Computed values

1. AuIn2 on AlN(10-10): r2SCAN with HSE06 band edges (remark: this method failed its lab check) Schottky barrier to the conduction band 2.72 eV, Schottky barrier to the valence band 2.88 eV
2. TaNi3/4H-SiC(000-1) Schottky junction: r2SCAN with HSE06 band edges (remark: this method failed its lab check) Schottky barrier to the conduction band 1.28 eV, Schottky barrier to the valence band 1.86 eV
3. P42/mnm RuO2(100)/R-3m SrCN2(01-12) interface: r2SCAN+rVV10 with HSE06 band edges (remark: this method failed a lab check: a barrier's change between two metals on one substrate) Schottky barrier to the conduction band 3.00 eV, Schottky barrier to the valence band 1.40 eV
4. Pnma Co2Si(101)/P21/m HfSe3(001) interface: r2SCAN+rVV10 with HSE06 band edges (remark: this method failed a lab check: a barrier's change between two metals on one substrate) Schottky barrier to the conduction band 0.06 eV, Schottky barrier to the valence band 0.77 eV
5. AuGa2/Si(111) Schottky junction: r2SCAN with HSE06 band edges (remark: this method failed its lab check) Schottky barrier to the conduction band 0.66 eV, Schottky barrier to the valence band 0.46 eV
6. MgLa/6H-SiC(0001) Schottky junction: r2SCAN with HSE06 band edges (remark: this method failed its lab check) Schottky barrier to the conduction band 1.17 eV, Schottky barrier to the valence band 1.74 eV
7. 4H-SiC channel with an a-B0.6Sc0.4O1.5 dielectric: r2SCAN with hybrid band edges (remark: a learned potential made the glass; this method failed a lab check: barrier for electrons) conduction band offset (barrier for electrons) 1.767 eV
8. Fe(110)/monolayer TiS3 junction: r2SCAN+rVV10 with HSE06 band edges (remark: the sheet didn't stay whole; this method failed a lab check: a barrier's change between two contacts, against spectra) Schottky barrier to the conduction band 0.074 eV, Schottky barrier to the valence band 1.041 eV
9. VSi2/c-BN(110) Schottky junction: r2SCAN with HSE06 band edges (remark: this method failed its lab check) Schottky barrier to the conduction band 3.09 eV, Schottky barrier to the valence band 2.69 eV
10. Zr5Si3/Si(001) Schottky junction, with segregated Li: r2SCAN with HSE06 band edges (remark: this method failed its lab check) Schottky barrier to the conduction band 0.23 eV, Schottky barrier to the valence band 0.89 eV
11. YIr/Si(001) Schottky junction: r2SCAN with HSE06 band edges (remark: this method failed its lab check) Schottky barrier to the conduction band 0.31 eV, Schottky barrier to the valence band 0.81 eV
12. GaAs channel with an a-Ta0.6Hf0.4O2.3 dielectric: r2SCAN with hybrid band edges (remark: a learned potential made the glass; this method failed its lab check) conduction band offset (barrier for electrons) 1.316 eV, valence band offset (barrier for holes) 3.085 eV
13. NiGe on CdZnTe2(110): r2SCAN with HSE06 band edges (remark: this method failed a lab check: a barrier's change between two contacts on one III–V crystal; this method failed a lab check: a barrier's change between two nitrides or other such compounds on Si or Ge) Schottky barrier to the conduction band 0.65 eV, Schottky barrier to the valence band 0.83 eV
14. I4/mmm VNi3(101)/I-42d CaGeN2(110) interface: r2SCAN+rVV10 with HSE06 band edges (remark: this method failed a lab check: a barrier's change between two metals on one substrate) Schottky barrier to the conduction band 1.39 eV, Schottky barrier to the valence band 2.62 eV
15. Au3Cu/SiGe(110) Schottky junction: r2SCAN with HSE06 band edges (remark: this method failed its lab check) Schottky barrier to the conduction band 0.78 eV, Schottky barrier to the valence band 0.26 eV
16. Tl(0001) coating on NaCl(110): r2SCAN+rVV10 with HSE06 band edges Schottky barrier to the conduction band 2.36 eV
17. Sc(0001) on BeO(10−10) (wurtzite structure): r2SCAN+rVV10 with HSE06 band edges Schottky barrier to the conduction band 4.23 eV
18. amorphous Si0.8Al0.2O1.9 on 4H-SiC: r2SCAN with hybrid band edges (remark: a learned potential made the glass; this method failed a lab check: barrier for electrons) conduction band offset (barrier for electrons) 2.55 eV
19. Pd(111) coating on Ti-terminated PbTiO3(100): r2SCAN+rVV10 with HSE06 band edges Schottky barrier to the conduction band 1.32 eV
20. Ti(10-10)/monolayer PdSe2 junction: r2SCAN+rVV10 with HSE06 band edges (remark: the sheet didn't stay whole; this method failed a lab check: a barrier's change between two contacts, against spectra) Schottky barrier to the conduction band 1.294 eV, Schottky barrier to the valence band 0.951 eV
21. ZrSi2/GaAs(110) Schottky junction: r2SCAN with HSE06 band edges (remark: this method failed a lab check: a barrier's change between two contacts on one III–V crystal; this method failed a lab check: a barrier's change between two nitrides or other such compounds on Si or Ge) Schottky barrier to the conduction band 0.65 eV, Schottky barrier to the valence band 0.58 eV
22. ErGa3/InAlP2(110) Schottky junction: r2SCAN with HSE06 band edges (remark: this method failed its lab check; 4f levels left out) Schottky barrier to the conduction band 0.98 eV, Schottky barrier to the valence band 1.25 eV
23. substitutional Te on the Si site at the C54-TiSi2(111)/Si(001) interface, 1.12×10¹⁴ per cm²: r2SCAN (remark: an idealized interface; this method failed its lab check) electron Schottky barrier height 0.25 eV, p-type SBH 0.53 eV
24. Lu3Si5/Si(111) Schottky junction: r2SCAN with HSE06 band edges (remark: this method failed its lab check) Schottky barrier to the conduction band 0.15 eV, Schottky barrier to the valence band 0.97 eV
25. Fm-3m InTe(111)/P63mc CdSe(0001)A interface: r2SCAN+rVV10 with HSE06 band edges (remark: this method failed a lab check: a barrier's change between two metals on one substrate) Schottky barrier to the conduction band 0.46 eV, Schottky barrier to the valence band 0.99 eV
26. Ni3Si/Si(001) Schottky junction, with segregated In: r2SCAN with HSE06 band edges (remark: this method failed its lab check) Schottky barrier to the conduction band 0.62 eV, Schottky barrier to the valence band 0.50 eV
27. Rh(111)/monolayer h-BN junction: r2SCAN+rVV10 with HSE06 band edges Schottky barrier to the conduction band 3.157 eV, Schottky barrier to the valence band 2.464 eV
28. P63/mmc Co(0001)/P-4m2 CdZnTe2(100) [zincblende (110)] interface: r2SCAN+rVV10 with HSE06 band edges (remark: this method failed a lab check: a barrier's change between two metals on one substrate) Schottky barrier to the conduction band 0.46 eV, Schottky barrier to the valence band 1.07 eV
29. TiNi3/4H-SiC(0001) Schottky junction: r2SCAN with HSE06 band edges (remark: this method failed its lab check) Schottky barrier to the conduction band 1.69 eV, Schottky barrier to the valence band 1.44 eV
30. Pm-3m VIr3(100) on Cmcm Sr2Ta2O7(010): r2SCAN+rVV10 with HSE06 band edges (remark: this method failed a lab check: a barrier's change between two metals on one substrate) Schottky barrier to the conduction band 0.05 eV, Schottky barrier to the valence band 4.31 eV
31. Fm-3m TaC(100)/I41/amd ScVO4(110) interface: r2SCAN+rVV10 with HSE06 band edges (remark: this method failed a lab check: a barrier's change between two metals on one substrate) Schottky barrier to the conduction band 0.42 eV, Schottky barrier to the valence band 3.72 eV
32. Pm-3m FeRh(110)/F-43m TiNiSn(110) interface: r2SCAN+rVV10 with HSE06 band edges (remark: this method failed a lab check: a barrier's change between two metals on one substrate) Schottky barrier to the conduction band -0.03 eV, Schottky barrier to the valence band 0.63 eV